Calculated properties

[vdW-DF3-opt1] BiCoLa3 [R-3m, No. 166], In_Bi, 1 in every 7 substituted: density of states within about 0.4 eV of the Fermi energy = 0.894 states/eV per atom